Relaxed structures from a DFT study of these cases:
- an O vacancy with added H near the interface of amorphous Al2O3 on amorphous SiO2
- an O vacancy near the interface of amorphous Al2O3 on amorphous SiO2

They can include metastable forms and reference structures, such as a clean host or a free molecule. Learned potentials proposed many of the starting structures, and made any amorphous part.

A periodic cell (Al52HO147Si35, charge -1), relaxed in r2SCAN:
235
Lattice="11 0 0 0 11 0 0 0 24.3453" pbc="T T T"
Al 5.346 1.004 0.146
Al 2.484 2.912 0.144
Al 2.379 8.437 0.052
O 2.87 6.345 0.213
Si 7.116 7.424 0.267
O 1.026 1.956 0.365
Si 8.877 5.155 0.426
O 4.186 8.707 0.355
O 4.059 2.16 0.509
Al 5.977 4.825 0.604
O 2.396 10.312 0.593
Al 0.884 0.217 0.771
Al 10.494 2.807 0.856
O 7.629 4.352 1.149
O 9.413 1.536 1.181
O 6.051 6.552 1.19
Al 9.841 7.764 1.254
O 8.084 8.319 1.259
Al 3.844 10.006 1.629
O 5.14 0.196 1.746
O 9.523 6.042 1.657
O 1.861 8.019 1.696
O 2.618 3.702 1.76
Al 2.37 6.335 1.95
O 5.412 4.109 2.085
Al 4.148 2.95 2.19
O 10.889 3.54 2.407
O 0.613 10.862 2.51
Al 8.495 1.28 2.589
O 10.516 8.527 2.622
O 7.489 10.844 2.803
O 1.149 5.542 2.909
Al 5.413 6.796 2.939
O 5.78 8.488 2.926
Al 7.402 9.102 2.856
Al 1.254 9.189 2.905
Al 7.112 4.118 3.023
Al 10.291 5.146 3.007
O 7.066 2.28 3.105
Al 1.496 3.701 3.189
O 3.667 6.452 3.205
O 3.058 9.881 3.184
Al 5.915 0.867 3.291
O 4.399 1.987 3.632
O 8.738 4.392 3.707
Al 0.308 0.879 3.929
O 1.639 2.01 3.877
O 6.347 5.619 3.925
O 9.593 1.38 3.975
O 8.382 8.372 4.092
O 10.168 6.257 4.349
O 2.755 4.089 4.407
Al 10.201 7.987 4.362
O 0.994 8.517 4.528
Al 3.852 10.28 4.701
O 5.537 10.829 4.704
Al 3.036 5.757 4.827
Al 3.132 2.343 4.983
Al 9.412 2.362 5.448
O 10.874 3.32 5.436
Al 9.142 5.179 5.39
O 0.231 10.888 5.44
O 2.966 0.533 5.585
O 3.565 8.786 5.595
Al 6.224 5.94 5.768
Al 7.895 8.203 5.816
O 4.412 5.713 5.855
O 7.999 6.376 6.02
Al 1.889 8.308 5.997
O 8.385 3.64 6.095
O 6.108 7.745 6.077
O 7.962 10.027 6.124
O 2.003 6.567 6.171
O 9.842 8.353 6.188
Al 6.486 0.011 6.277
Al 9.685 10.399 6.471
Al 1.575 0.147 6.582
O 6.589 1.662 6.589
O 3.505 2.966 6.64
O 9.511 1.212 6.754
O 10.321 5.476 6.756
Al 4.751 8.507 6.875
O 6.113 4.589 7.009
Al 0.003 3.914 7.064
Al 7.106 3.16 7.188
Al 4.356 4.517 7.298
O 1.626 9.514 7.323
O 5.583 9.981 7.318
O 1.268 1.443 7.71
O 1.567 4.21 7.728
Al 9.87 6.891 7.688
Al 1.868 5.922 7.922
O 10.069 10.467 8.223
Al 2.581 2.776 8.27
Al 10.514 1.288 8.36
O 10.126 3.085 8.398
O 3.57 5.811 8.402
O 3.885 8.649 8.391
O 0.502 6.967 8.512
O 8.785 8.092 8.533
O 8.747 5.66 8.768
O 4.302 3.475 8.885
O 7.328 3.309 8.991
Al 2.392 9.335 8.978
Al 5.586 9.61 9.106
Al 8.883 9.681 9.272
Al 8.969 4.011 9.372
Al 7.74 6.954 9.378
O 7.254 10.298 9.428
O 6.194 7.779 9.458
O 5.064 0.381 9.645
Al 5.763 3.642 9.864
O 2.466 10.823 9.908
O 1.959 2.694 9.957
O 10.862 1.006 10.193
O 1.763 5.465 10.198
Al 3.677 5.499 10.247
Al 0.746 6.936 10.329
O 1.896 8.279 10.328
O 5.529 5.289 10.448
Al 6.633 0.692 10.49
H 4.735 9.232 10.523
Al 1.632 1.179 10.808
O 8.295 1.246 10.853
O 9.757 4.117 10.92
O 9.507 9.871 10.868
Al 4.079 10.678 11.011
O 7.754 6.774 11.13
Si 9.639 0.425 11.197
O 5.918 2.462 11.179
O 3.986 7.033 11.184
Al 5.823 7.05 11.162
O 10.296 7.255 11.155
Al 1.531 3.924 11.267
O 3.325 4.175 11.695
Si 2.953 8.27 11.769
O 5.792 10.908 11.936
O 3.098 0.818 12.047
Si 9.043 7.087 12.126
O 0.974 2.311 12.202
O 7.6 4.019 12.345
Si 9.19 4.3 12.424
O 0.877 4.884 12.605
O 10.124 0.649 12.725
Si 6.427 3.005 12.655
O 1.903 7.317 12.667
O 6.01 7.877 12.733
O 9.278 5.779 13.046
O 8.592 8.257 13.147
Si 10.794 2.005 13.311
Si 3.692 4.021 13.291
O 9.772 3.219 13.446
O 5.298 3.898 13.404
Si 6.096 0.255 13.487
O 6.846 1.704 13.534
Si 1.608 5.967 13.521
Si 3.25 1.042 13.665
Si 7.091 8.456 13.765
O 3.119 2.635 13.943
O 3.024 5.288 14.057
O 6.938 10.055 14.122
O 4.66 0.464 14.199
O 2.146 0.176 14.462
O 0.658 6.398 14.749
O 0.169 1.725 14.855
O 7.003 7.741 15.226
Si 1.079 0.624 15.587
Si 10.977 6.523 16.178
O 0.258 10.372 16.154
O 9.8 5.434 16.447
O 10.332 7.993 16.429
O 1.841 1.31 16.818
Si 6.85 7.85 16.818
O 5.387 7.296 17.244
Si 10.681 9.339 17.248
O 1.134 6.297 17.279
O 7.076 9.425 17.284
O 7.788 6.74 17.536
O 8.149 1.197 17.594
O 1.707 3.753 17.674
Si 8.836 5.538 17.752
O 3.195 8.335 17.927
O 8.189 4.031 17.967
O 9.434 9.98 18.031
Si 1.869 2.224 18.122
Si 7.953 10.593 18.051
Si 1.849 5.251 18.252
O 3.408 5.699 18.287
Si 4.208 7.122 18.298
O 0.698 8.985 18.443
Si 8.008 2.528 18.583
O 3.299 2.009 18.859
O 9.732 6.093 18.995
Si 2.188 8.996 18.997
O 0.747 1.721 19.206
O 6.52 2.291 19.224
O 2.611 10.512 19.268
O 7.276 10.765 19.53
O 1.096 5.242 19.701
O 9.053 2.423 19.845
Si 3.325 0.787 19.924
O 4.708 7.274 19.852
Si 6.335 0.949 20.14
O 4.83 0.403 20.222
Si 10.657 5.746 20.282
O 2.321 8.112 20.351
Si 0.797 1.403 20.813
O 9.705 4.702 21.062
Si 3.655 7.527 21.069
O 2.383 1.228 21.194
Si 9.576 3.131 21.222
O 10.964 0.117 21.297
O 10.981 6.823 21.41
O 6.643 1.325 21.648
O 0.077 2.623 21.582
O 3.364 6.203 21.932
O 4.296 8.642 22.047
O 9.921 8.975 22.131
O 8.564 2.828 22.439
Si 0.009 7.872 22.627
Si 10.108 10.513 22.554
O 8.674 0.221 22.751
Si 7.711 1.509 22.829
O 1.521 8.361 22.923
O 2.481 4.072 23.248
Si 3.417 5.372 23.318
Si 5.05 9.156 23.351
O 5.129 10.728 23.371
O 6.461 8.368 23.513
O 4.951 4.916 23.608
O 7.992 6.24 23.89
O 10.845 10.513 23.972
O 10.489 7.376 24.074
O 6.865 1.744 24.178
O 9.985 4.176 24.226

A periodic cell (Al52HO147Si35, net moment 1 μB), relaxed in r2SCAN:
235
Lattice="11 0 0 0 11 0 0 0 24.3453" pbc="T T T"
Al 2.385 8.397 0.035
Al 5.338 0.99 0.128
Al 2.491 2.906 0.138
O 2.869 6.336 0.192
Si 7.124 7.415 0.241
O 1.042 1.942 0.36
Si 8.896 5.15 0.405
O 4.193 8.687 0.351
O 4.065 2.155 0.503
Al 5.994 4.815 0.574
O 2.392 10.284 0.584
Al 0.889 0.202 0.748
Al 10.512 2.8 0.836
O 7.646 4.344 1.129
O 9.43 1.532 1.163
O 6.06 6.542 1.167
Al 9.846 7.756 1.233
O 8.088 8.306 1.244
O 9.538 6.032 1.645
Al 3.839 9.989 1.608
O 5.133 0.18 1.732
O 1.86 7.99 1.686
O 2.629 3.702 1.763
Al 2.377 6.306 1.931
O 5.43 4.107 2.064
Al 4.164 2.951 2.172
O 10.911 3.531 2.393
O 0.622 10.848 2.491
Al 8.501 1.266 2.557
O 10.516 8.521 2.604
Al 7.408 9.088 2.832
O 7.493 10.832 2.776
O 1.176 5.529 2.941
Al 5.423 6.771 2.909
O 5.793 8.462 2.944
Al 1.257 9.174 2.877
Al 7.129 4.109 2.99
Al 10.31 5.136 2.99
O 7.079 2.269 3.088
Al 5.923 0.86 3.249
Al 1.507 3.679 3.196
O 3.677 6.429 3.181
O 3.066 9.854 3.176
O 4.417 1.99 3.62
O 8.755 4.372 3.69
Al 0.315 0.868 3.894
O 1.654 1.986 3.884
O 6.37 5.61 3.906
O 9.599 1.361 3.953
O 8.387 8.381 4.087
O 10.167 6.257 4.325
Al 10.199 7.985 4.337
O 2.752 4.062 4.435
O 0.988 8.526 4.514
Al 3.869 10.264 4.678
O 5.551 10.827 4.67
Al 3.019 5.749 4.791
Al 3.165 2.333 4.977
Al 9.42 2.377 5.397
O 10.877 3.34 5.387
Al 9.138 5.185 5.353
O 0.24 10.89 5.424
O 3.003 0.526 5.578
O 3.567 8.785 5.614
Al 6.229 5.93 5.743
O 4.424 5.678 5.788
Al 7.895 8.201 5.802
O 7.997 6.378 5.987
Al 1.878 8.302 5.974
O 8.387 3.64 6.068
O 7.984 10.035 6.101
Al 6.515 0.026 6.206
O 2.007 6.57 6.162
O 6.107 7.72 6.153
O 9.849 8.345 6.187
Al 9.702 10.417 6.437
Al 1.589 0.161 6.54
O 6.571 1.658 6.613
O 9.516 1.234 6.725
O 3.563 2.933 6.674
O 10.3 5.487 6.737
Al 4.734 8.508 6.89
Al 0.014 3.943 7.004
O 6.119 4.59 7.019
Al 7.122 3.161 7.158
Al 4.357 4.539 7.243
O 5.621 9.985 7.246
O 1.685 9.537 7.307
O 1.596 4.215 7.636
O 1.283 1.442 7.693
Al 9.868 6.917 7.655
Al 1.871 5.922 7.941
Al 2.544 2.793 8.237
O 10.127 10.488 8.188
Al 10.52 1.319 8.315
O 3.624 5.893 8.298
O 10.159 3.119 8.36
O 0.482 6.956 8.504
O 8.771 8.123 8.522
O 3.998 8.778 8.515
O 8.716 5.695 8.75
Al 2.431 9.454 8.946
O 7.376 3.286 8.969
O 4.269 3.611 8.966
Al 5.731 9.597 8.976
Al 8.961 9.706 9.245
Al 9.002 4.052 9.323
Al 7.754 6.997 9.406
O 7.335 10.381 9.356
O 6.222 7.914 9.597
O 5.06 0.089 9.715
Al 5.838 3.642 9.836
O 1.955 2.721 9.938
O 1.816 5.406 9.998
O 2.47 10.914 9.953
Al 3.754 5.364 10.087
O 10.816 1.061 10.184
O 1.823 8.403 10.233
Al 0.756 6.9 10.329
O 5.611 5.285 10.414
Al 6.652 0.611 10.547
Al 1.551 1.265 10.825
O 9.775 4.136 10.887
O 9.546 9.878 10.856
O 8.257 1.189 11.024
O 5.888 2.373 11.106
O 7.744 6.733 11.142
O 3.993 6.947 11.061
O 10.267 7.256 11.117
Al 3.979 10.831 11.064
Si 9.655 0.421 11.233
Al 1.558 4.017 11.239
Al 5.843 6.987 11.206
Si 2.705 7.824 11.613
O 3.34 4.16 11.692
H 3.522 9.213 11.749
O 5.68 10.848 11.963
O 2.989 0.804 12.146
Si 9.044 7.065 12.121
O 0.968 2.454 12.196
O 7.58 3.94 12.236
Si 9.154 4.281 12.374
O 1.009 5.185 12.481
Si 6.411 2.934 12.6
O 10.26 0.649 12.718
O 5.976 7.836 12.752
O 9.251 5.743 13.025
O 8.571 8.232 13.132
O 2.357 7.564 13.197
Si 10.82 2.054 13.319
O 5.306 3.844 13.347
Si 3.697 3.987 13.291
O 9.747 3.223 13.411
Si 6.042 0.2 13.52
O 6.794 1.643 13.5
Si 1.732 6.076 13.612
Si 3.206 1.025 13.769
Si 7.078 8.406 13.781
O 3.129 2.619 13.986
O 3.054 5.218 14.114
O 6.915 10.011 14.108
O 4.617 0.403 14.244
O 2.099 0.159 14.541
O 0.655 6.373 14.764
O 0.195 1.799 14.859
O 7.015 7.706 15.237
Si 1.012 0.649 15.64
Si 10.968 6.525 16.196
O 0.118 10.435 16.162
O 9.789 5.435 16.445
O 10.328 8.003 16.414
Si 6.848 7.83 16.835
O 1.79 1.302 16.868
O 5.38 7.279 17.231
O 1.121 6.306 17.297
Si 10.645 9.343 17.26
O 7.066 9.411 17.281
O 8.157 1.167 17.62
O 7.782 6.719 17.553
O 1.704 3.759 17.667
Si 8.831 5.515 17.759
O 3.211 8.357 17.923
O 8.195 4.003 17.965
O 9.403 9.923 18.095
Si 7.935 10.567 18.083
Si 1.85 2.242 18.157
Si 1.845 5.253 18.26
O 3.4 5.708 18.282
Si 4.205 7.126 18.294
O 0.715 9.006 18.404
Si 8.005 2.507 18.601
O 3.283 2.018 18.88
O 9.735 6.069 18.994
Si 2.193 9.008 18.989
O 0.727 1.761 19.245
O 6.512 2.274 19.227
O 2.592 10.524 19.288
O 7.241 10.744 19.548
O 1.099 5.226 19.709
O 4.71 7.275 19.845
Si 3.308 0.795 19.948
O 9.038 2.414 19.873
O 4.81 0.406 20.245
Si 6.316 0.942 20.155
Si 10.658 5.732 20.284
O 2.316 8.104 20.332
Si 0.783 1.405 20.844
O 9.712 4.695 21.075
Si 3.647 7.518 21.055
O 2.37 1.24 21.219
Si 9.557 3.129 21.249
O 10.971 0.093 21.293
O 10.98 6.828 21.391
O 0.042 2.595 21.64
O 6.627 1.327 21.662
O 3.355 6.189 21.911
O 4.283 8.625 22.046
O 9.903 8.966 22.135
O 8.526 2.854 22.458
Si 10.102 10.505 22.547
Si 0.004 7.868 22.613
O 8.68 0.239 22.735
Si 7.703 1.512 22.835
O 1.516 8.357 22.912
O 2.481 4.062 23.24
Si 3.419 5.359 23.295
Si 5.047 9.141 23.34
O 5.116 10.714 23.361
O 6.465 8.363 23.496
O 4.952 4.907 23.59
O 8.002 6.23 23.872
O 10.834 10.499 23.969
O 10.494 7.354 24.059
O 6.865 1.724 24.195
O 10.01 4.173 24.214

A periodic cell (Al52HO147Si35, charge -1), relaxed in r2SCAN:
235
Lattice="11 0 0 0 11 0 0 0 24.3453" pbc="T T T"
Al 2.384 8.442 0.041
Al 5.349 1.02 0.123
Al 2.483 2.924 0.138
O 2.877 6.355 0.212
Si 7.117 7.433 0.261
O 4.192 8.72 0.341
O 1.028 1.964 0.356
Si 8.882 5.165 0.421
O 4.062 2.174 0.493
Al 5.984 4.837 0.594
O 2.401 10.321 0.576
Al 0.889 0.225 0.757
Al 10.497 2.817 0.849
O 7.633 4.361 1.143
O 9.414 1.546 1.167
O 6.05 6.562 1.183
Al 9.842 7.774 1.247
O 8.085 8.328 1.252
Al 3.847 10.018 1.613
O 5.144 0.208 1.722
O 9.528 6.052 1.651
O 1.861 8.029 1.685
O 2.617 3.708 1.757
Al 2.372 6.347 1.952
O 5.416 4.119 2.072
Al 4.151 2.963 2.175
O 10.89 3.547 2.401
O 0.622 10.867 2.495
Al 8.501 1.286 2.577
O 10.517 8.538 2.615
O 7.493 10.85 2.788
O 1.146 5.55 2.898
Al 5.405 6.801 2.935
O 5.774 8.493 2.922
Al 7.399 9.106 2.85
Al 1.258 9.193 2.899
Al 7.114 4.13 3.016
Al 10.291 5.154 3.005
O 7.071 2.288 3.092
Al 1.495 3.714 3.187
O 3.659 6.463 3.214
O 3.061 9.888 3.17
Al 5.916 0.879 3.263
O 4.401 1.999 3.615
O 8.739 4.404 3.701
Al 0.319 0.881 3.913
O 1.638 2.021 3.878
O 6.339 5.623 3.919
O 9.607 1.39 3.959
O 8.373 8.362 4.077
O 2.748 4.103 4.41
O 10.182 6.262 4.353
Al 10.202 7.994 4.354
O 1.007 8.504 4.515
Al 3.854 10.28 4.687
O 5.537 10.835 4.665
Al 3.02 5.77 4.852
Al 3.138 2.352 4.971
Al 9.421 2.389 5.422
O 10.861 3.384 5.407
Al 9.154 5.192 5.393
O 0.256 10.888 5.419
O 2.982 0.538 5.574
O 3.555 8.784 5.586
Al 6.228 5.943 5.764
Al 7.915 8.203 5.813
O 4.415 5.721 5.854
O 7.995 6.378 5.993
Al 1.871 8.296 6.002
O 8.381 3.648 6.081
O 6.116 7.742 6.12
O 7.967 10.041 6.091
Al 6.502 0.028 6.217
O 2.006 6.57 6.227
O 9.85 8.409 6.153
Al 9.7 10.396 6.423
Al 1.591 0.145 6.572
O 6.569 1.673 6.567
O 3.511 2.97 6.629
O 9.518 1.221 6.714
O 10.306 5.5 6.785
Al 4.735 8.516 6.853
Al 0.022 3.946 7.045
O 6.112 4.594 7.013
Al 7.105 3.163 7.166
O 5.583 10.003 7.243
Al 4.352 4.525 7.291
O 1.683 9.517 7.324
O 1.261 1.463 7.669
O 1.583 4.225 7.717
Al 9.897 6.858 7.804
Al 1.861 5.928 8.055
Al 2.568 2.776 8.243
O 10.107 10.473 8.173
Al 10.509 1.302 8.317
O 10.129 3.103 8.361
O 3.606 5.82 8.413
O 8.757 8.101 8.511
O 3.991 8.703 8.457
O 0.497 6.973 8.609
O 8.715 5.678 8.795
O 4.306 3.453 8.877
O 7.342 3.288 8.971
Al 2.438 9.372 8.989
Al 5.676 9.581 8.989
Al 8.919 9.702 9.213
Al 8.97 4.015 9.345
O 7.298 10.371 9.311
Al 7.742 6.99 9.43
O 6.222 7.898 9.609
O 5.024 0.067 9.745
Al 5.781 3.62 9.837
O 1.926 2.696 9.922
O 2.401 10.895 9.86
O 1.79 5.457 10.149
O 10.793 1.031 10.166
Al 3.706 5.478 10.241
O 1.95 8.326 10.305
O 5.562 5.268 10.427
Al 6.612 0.596 10.536
Al 0.84 6.98 10.542
Al 1.574 1.192 10.777
O 9.495 9.855 10.828
O 9.756 4.087 10.892
O 8.239 1.193 10.951
O 5.877 2.389 11.129
O 10.235 7.227 11.117
Al 3.949 10.577 11.086
Si 9.617 0.402 11.197
Al 1.511 3.914 11.215
O 7.733 6.717 11.168
O 4.042 6.989 11.204
Al 5.857 6.999 11.238
O 3.312 4.151 11.648
Si 3.092 8.268 11.781
O 5.79 10.826 11.975
O 3.053 0.796 12.07
Si 9.037 7.05 12.143
O 0.955 2.295 12.173
O 7.573 3.975 12.26
O 1.714 7.174 12.307
Si 9.165 4.255 12.387
Si 6.402 2.966 12.604
O 0.826 4.806 12.582
O 10.164 0.59 12.711
O 6.036 7.864 12.774
O 9.258 5.724 13.044
Si 3.675 4.032 13.244
O 8.61 8.235 13.159
Si 10.785 1.977 13.287
O 5.282 3.892 13.336
H 3.406 8.4 13.26
O 9.713 3.15 13.402
Si 1.555 5.962 13.408
Si 6.088 0.231 13.511
O 6.815 1.694 13.521
Si 3.237 1.057 13.678
Si 7.117 8.452 13.795
O 3.108 2.658 13.93
O 2.999 5.337 13.947
O 4.646 0.468 14.207
O 6.947 10.049 14.165
O 2.141 0.188 14.48
O 0.666 6.476 14.654
O 0.163 1.739 14.837
O 7.052 7.727 15.246
Si 1.064 0.644 15.59
Si 0.007 6.545 16.109
O 0.236 10.399 16.156
O 9.835 5.452 16.39
O 10.356 8.005 16.399
O 1.825 1.331 16.817
Si 6.888 7.844 16.834
O 1.181 6.297 17.188
Si 10.697 9.338 17.242
O 5.426 7.295 17.253
O 7.108 9.42 17.294
O 7.824 6.725 17.538
O 8.199 1.184 17.588
O 1.708 3.769 17.659
Si 8.887 5.532 17.712
O 8.255 4.018 17.927
O 3.236 8.351 17.925
Si 1.871 2.245 18.119
O 9.459 9.955 18.059
Si 7.986 10.587 18.061
Si 1.874 5.276 18.206
O 3.436 5.707 18.244
Si 4.237 7.126 18.293
O 0.734 8.974 18.414
Si 8.051 2.525 18.562
O 3.306 2.03 18.845
O 9.788 6.089 18.95
Si 2.218 9.01 18.984
O 0.756 1.748 19.211
O 6.554 2.3 19.187
O 2.62 10.532 19.247
O 7.299 10.777 19.531
O 1.146 5.301 19.666
O 9.077 2.426 19.839
Si 3.34 0.804 19.905
O 4.72 7.26 19.852
Si 6.353 0.969 20.117
O 4.848 0.421 20.188
Si 10.697 5.767 20.252
O 2.341 8.132 20.341
Si 0.814 1.41 20.814
O 9.757 4.709 21.026
Si 3.665 7.533 21.063
O 2.404 1.24 21.183
Si 9.597 3.145 21.212
O 10.992 0.112 21.285
O 10.988 6.848 21.386
O 6.645 1.36 21.626
O 0.085 2.616 21.598
O 3.361 6.216 21.932
O 4.31 8.651 22.034
O 9.917 8.99 22.122
O 8.562 2.869 22.417
Si 10.116 10.529 22.538
Si 0.007 7.886 22.615
O 8.691 0.262 22.714
Si 7.717 1.542 22.805
O 1.521 8.371 22.915
O 2.48 4.086 23.244
Si 3.42 5.383 23.316
Si 5.059 9.168 23.339
O 5.139 10.74 23.35
O 6.468 8.379 23.505
O 4.954 4.925 23.599
O 7.991 6.247 23.884
O 10.843 10.526 23.961
O 10.484 7.387 24.061
O 6.868 1.765 24.154
O 9.989 4.186 24.219

A periodic cell (Al52HO147Si35, net moment 1 μB), relaxed in r2SCAN:
235
Lattice="11 0 0 0 11 0 0 0 24.3453" pbc="T T T"
Al 2.358 8.453 0.027
Al 5.357 1.006 0.128
Al 2.484 2.898 0.128
O 2.86 6.337 0.186
Si 7.114 7.429 0.247
O 4.162 8.727 0.332
O 1.014 1.958 0.351
Si 8.88 5.165 0.422
O 4.065 2.156 0.499
Al 5.975 4.82 0.595
O 2.35 10.32 0.593
Al 0.83 0.227 0.759
Al 10.493 2.818 0.849
O 9.439 1.528 1.2
O 7.63 4.361 1.151
O 6.047 6.554 1.166
Al 9.844 7.763 1.222
O 8.085 8.318 1.247
Al 3.817 10.034 1.597
O 5.135 0.199 1.738
O 9.525 6.046 1.66
O 1.841 8.02 1.674
O 2.612 3.68 1.756
Al 2.359 6.339 1.906
O 5.412 4.108 2.083
Al 4.152 2.94 2.177
O 10.893 3.559 2.404
O 0.588 10.883 2.515
Al 8.492 1.283 2.59
O 10.502 8.532 2.596
Al 7.407 9.107 2.833
O 7.482 10.85 2.804
O 1.18 5.553 2.942
Al 5.418 6.799 2.897
O 5.795 8.483 2.934
Al 1.234 9.209 2.863
Al 7.114 4.123 3.011
Al 10.294 5.157 3.011
O 7.063 2.285 3.104
O 3.671 6.463 3.138
Al 1.501 3.695 3.18
O 3.045 9.893 3.167
Al 5.914 0.864 3.286
O 4.386 1.977 3.632
O 8.74 4.388 3.724
Al 0.288 0.883 3.945
O 1.613 2.02 3.917
O 6.357 5.64 3.904
O 9.574 1.382 3.997
O 8.385 8.421 4.103
O 10.157 6.281 4.344
Al 10.184 8.012 4.34
O 2.765 4.085 4.4
O 0.952 8.599 4.511
Al 3.006 5.781 4.718
Al 3.828 10.319 4.676
O 5.522 10.822 4.709
Al 3.128 2.362 4.989
Al 9.372 2.396 5.446
Al 9.135 5.201 5.387
O 10.829 3.354 5.477
O 0.216 10.91 5.486
O 2.964 0.559 5.608
O 3.542 8.837 5.61
Al 6.204 5.968 5.732
O 4.382 5.763 5.764
Al 7.881 8.226 5.811
O 7.981 6.402 6.008
O 1.946 6.614 6.032
Al 1.858 8.366 5.957
O 8.372 3.681 6.137
O 6.096 7.775 6.126
O 9.825 8.362 6.211
O 7.929 10.04 6.165
Al 6.451 0.031 6.28
O 6.554 1.695 6.51
Al 9.652 10.446 6.475
Al 1.57 0.186 6.608
O 3.493 3.008 6.673
O 9.475 1.253 6.77
O 10.313 5.525 6.762
Al 4.726 8.547 6.866
O 6.056 4.62 6.977
Al 10.899 3.932 7.116
Al 7.046 3.184 7.163
Al 4.301 4.614 7.225
O 1.689 9.537 7.364
O 5.546 10.027 7.38
O 1.224 1.496 7.707
O 1.491 4.269 7.719
Al 1.8 5.982 7.722
Al 9.835 6.95 7.657
Al 2.498 2.864 8.244
O 3.496 5.988 8.226
O 10.008 10.49 8.233
Al 10.474 1.308 8.373
O 10.091 3.098 8.499
O 0.516 7.02 8.469
O 3.994 8.62 8.498
O 8.736 8.109 8.569
O 8.745 5.635 8.772
O 7.236 3.248 8.956
O 4.099 3.777 8.959
Al 2.506 9.391 8.99
Al 5.666 9.425 9.114
Al 8.792 9.731 9.262
Al 8.836 3.973 9.435
Al 7.79 6.911 9.446
O 7.153 10.426 9.413
O 6.257 7.786 9.629
O 5.236 1.476 9.673
O 2.671 10.976 9.75
O 1.956 2.722 9.947
Al 5.633 3.395 9.908
Al 3.75 5.417 9.989
O 0.001 0.865 10.173
O 1.852 5.483 10.23
Al 0.767 6.911 10.242
Al 6.828 0.98 10.418
O 5.566 5.201 10.396
O 1.939 8.331 10.385
Al 4.288 0.315 10.639
O 8.529 1.33 10.611
Al 1.659 1.212 10.789
O 9.421 9.868 10.865
O 9.381 4.097 11.064
O 4.041 6.948 11.071
O 10.348 7.274 11.105
Si 9.729 0.402 11.156
O 7.819 6.643 11.184
Al 5.894 6.835 11.229
Al 1.653 3.93 11.297
O 6.33 2.723 11.41
O 5.853 0.115 11.744
Si 2.96 7.98 11.69
O 3.396 4.041 11.781
O 3.124 0.803 11.961
Si 9.126 7.071 12.127
O 1.007 2.293 12.184
H 3.568 9.22 12.163
Si 9.166 4.347 12.636
O 0.913 4.894 12.567
O 10.114 0.67 12.694
O 5.996 7.734 12.745
O 2.023 7.284 12.781
Si 6.525 3.098 12.971
O 7.634 4.211 13.117
O 9.487 5.851 13.101
O 8.593 8.244 13.094
Si 10.845 1.988 13.315
Si 6.117 0.257 13.368
Si 3.673 3.916 13.389
O 9.916 3.251 13.521
Si 3.243 0.954 13.612
O 5.249 3.82 13.646
Si 1.613 5.898 13.582
O 6.883 1.658 13.659
Si 7.094 8.39 13.728
O 6.91 10 13.922
O 4.659 0.343 14.047
O 3.077 2.514 13.987
O 2.981 5.178 14.141
O 2.147 0.045 14.368
O 0.226 1.63 14.833
O 0.657 6.382 14.762
O 7.024 7.76 15.218
Si 1.135 0.525 15.555
O 0.308 10.295 16.146
Si 10.973 6.476 16.201
O 9.787 5.395 16.435
O 10.339 7.948 16.45
O 1.941 1.231 16.746
Si 6.849 7.829 16.818
O 5.386 7.249 17.213
O 1.138 6.213 17.277
Si 10.689 9.3 17.257
O 7.065 9.403 17.288
O 7.796 6.722 17.525
O 8.138 1.171 17.572
O 1.698 3.663 17.659
Si 8.825 5.503 17.744
O 8.166 4.005 17.945
O 3.152 8.212 17.874
O 9.435 9.965 18
Si 7.952 10.573 18.047
Si 1.896 2.127 18.075
Si 1.855 5.16 18.246
O 3.419 5.604 18.269
Si 4.204 7.038 18.265
O 0.693 8.96 18.465
Si 7.997 2.502 18.562
O 3.31 1.95 18.848
O 9.734 6.04 18.988
Si 2.205 8.931 18.959
O 0.759 1.563 19.119
O 6.512 2.265 19.204
O 2.712 10.429 19.163
O 7.294 10.752 19.533
O 1.096 5.169 19.69
O 9.055 2.4 19.814
O 4.707 7.23 19.814
Si 3.346 0.707 19.89
Si 6.345 0.935 20.138
O 4.849 0.373 20.248
Si 10.662 5.69 20.274
O 2.335 8.084 20.335
Si 0.788 1.317 20.743
Si 3.672 7.501 21.042
O 2.358 1.084 21.143
O 9.703 4.661 21.07
Si 9.62 3.08 21.188
O 10.876 0.107 21.285
O 0.004 6.776 21.391
O 0.152 2.614 21.455
O 6.665 1.356 21.635
O 3.377 6.184 21.913
O 4.314 8.623 22.017
O 9.915 8.921 22.116
O 8.692 2.704 22.451
Si 10.062 10.46 22.546
Si 0.017 7.831 22.601
O 8.599 0.101 22.774
Si 7.732 1.457 22.825
O 1.518 8.358 22.895
O 2.479 4.059 23.237
Si 3.417 5.358 23.299
Si 5.041 9.16 23.326
O 5.115 10.733 23.354
O 6.455 8.38 23.509
O 4.947 4.9 23.603
O 7.996 6.246 23.883
O 10.812 10.488 23.962
O 10.51 7.337 24.059
O 6.885 1.733 24.172
O 9.982 4.182 24.224
